Simulation summary

EuCo2Ga8 (Pbam) / r²SCAN / mean Bader charge (Eu) 1.23 e / mean Bader charge (Co) -0.56 e / mean Bader charge (Ga) -0.01 e
Ba4CuAu (P2_1/c, monoclinic) / r²SCAN / mean Bader charge (Ba) 0.88 e / mean Bader charge (Cu) -1.66 e / mean Bader charge (Au) -1.85 e
AgGaAl (I4mm) / r²SCAN / mean Bader charge (Ag) -0.44 e / mean Bader charge (Ga) -0.25 e / mean Bader charge (Al) 0.69 e
Ca2ZrPt3Si4 (P-4m2, tetragonal) / r²SCAN / mean Bader charge (Ca) 1.43 e / mean Bader charge (Zr) 1.52 e / mean Bader charge (Pt) -1.88 e / mean Bader charge (Si) 0.31 e